Cs$_{2}$AgAuTe$_{2}$ (space group P$\bar{6}$m2); PET-MAD-S 1.6 (machine-learned potential); volume 37.1 Å³ per atom
CsNaTlBi (space group R3m), Sn$_\text{Bi}$ center, 1 out of 8; PBEsol (remark: doubtful: the moment doesn't fit the electron count, so bands are partly filled on this k-mesh); net spin moment of the cell 0.778 μB; largest spin moment on one atom 0.149 μB